DFT (PBEsol) gives monoclinic SnPtS2Te2 (space group Cm, #8) an average volume per atom of 25.9 Å³ per atom.

DFT (PBEsol) gives orthorhombic ZrTaTi2Si4 (space group Cmmm, #65) an average volume per atom of 15.4 Å³ per atom.

PET-OMat-S (machine-learned potential) predicts that monoclinic SiSn (space group Cm, #8) has an average volume per atom of 27.5 Å³ per atom.

DFT (PBEsol) gives monoclinic Cd6TeS2Se3 (space group Cm, #8) an average volume per atom of 26.2 Å³ per atom.